r2SCAN+rVV10 run on Hf_W with an adjacent Se vacancy in freestanding single-layer 2H-WSe2 (remark: a lower bound, as the guest's own compounds aren't counted; not checked against measurements) finished: E_form (neutral, W-rich, hcp Hf reservoir) = 0.94 eV, E_form (neutral, Se-rich, hcp Hf reservoir) = 0.13 eV
rev-vdW-DF2 run on Ru_S in free-standing monolayer 2H-MoS2 (remark: not checked against measurements) finished: formation energy when neutral (from hcp Ru and α-S) = 5.01 eV
r2SCAN+rVV10 run on C on B's site beside C on N's site in free-standing monolayer h-BN (remark: a lower bound, as the guest's own compounds aren't counted; not checked against measurements) finished: zero-charge formation energy under boron-rich conditions, with carbon from graphite = 2.26 eV, zero-charge formation energy under nitrogen-rich conditions, with carbon from graphite = 2.26 eV
rev-vdW-DF2 run on complex of Mn_W and a nearby H adatom in unsupported monolayer 2H-WS2 (remark: not checked against measurements) finished: formation energy when neutral (from α-Mn, H2 gas and bcc W) = 2.52 eV